{"compound": "CsRbSrSe2O8", "space_group": "R3m", "method": "MACE-MPA-0 (machine-learned potential)", "remark": "doubtful: the cell and its end members may not have kept one structure", "mixing energy relative to Rb2SrSe2O8 and Cs2SrSe2O8 in the R-3m structure [meV/atom]": 3.184}